{"compound": "RhCaRbH6", "space_group": "F-43m, cubic", "method": "r²SCAN", "Raman scattering efficiency of the strongest peak in the 1800–2800 cm⁻¹ range [10⁻⁹ per cm and steradian]": 125.3}
{"compound": "RhRb3H6", "space_group": "P-3m1, trigonal", "method": "r²SCAN", "Raman scattering efficiency of the strongest peak in the 1800–2800 cm⁻¹ range [10⁻⁹ per cm and steradian]": 31.7}
{"compound": "OsMg2H6", "space_group": "R-3, rhombohedral", "method": "r²SCAN", "Raman scattering efficiency of the strongest peak in the 1800–2800 cm⁻¹ range [10⁻⁹ per cm and steradian]": 912.6}